{"compound": "rhombohedral La3O4", "space_group": "R-3m, #166", "method": "DFT (r2SCAN)", "remark": "the magnetic order is undecided", "net magnetic moment [μB per atom]": 0.07}
{"compound": "cubic Pa2RbFrTe6", "space_group": "Fm-3m, #225", "method": "r2SCAN+rVV10", "net magnetic moment [μB per atom]": 0.00}
{"compound": "tetragonal Ga3NiV4", "space_group": "P-4m2, #115", "method": "DFT (r2SCAN)", "net magnetic moment [μB per atom]": 0.00}
{"compound": "TeF4", "space_group": "P212121", "method": "r2SCAN+rVV10", "net magnetic moment [μB per atom]": 0.00}
{"compound": "Ti2VO6", "space_group": "Ima2", "method": "r2SCAN+U", "net magnetic moment [μB per atom]": 0.11}
{"compound": "monoclinic NbTaSb2", "space_group": "C2/m, #12", "method": "r2SCAN+rVV10", "net magnetic moment [μB per atom]": 0.00}
{"compound": "orthorhombic Rh2Y3Ge", "space_group": "Pnma, #62", "method": "DFT (r2SCAN)", "net magnetic moment [μB per atom]": 0.00}
{"compound": "orthorhombic Ga3N2", "space_group": "Cmc21, #36", "method": "DFT (r2SCAN)", "net magnetic moment [μB per atom]": 0.00}